First-principles data

HSE06 run on NbTiMo2 (space group F-43m) (remark: without LO-TO splitting) finished: top optical phonon = 277 cm⁻¹
HSE06 run on Cu4NbRu (space group F-43m, no. 216) (remark: without LO-TO splitting) finished: top optical phonon = 385 cm⁻¹
r²SCAN run on GaPSr (space group P3m1, no. 156) (remark: without LO-TO splitting) finished: top optical phonon = 260 cm⁻¹
GGA-PBEsol run on MoPtRhW (space group Pmmm, no. 47) (remark: without LO-TO splitting) finished: top optical phonon = 213 cm⁻¹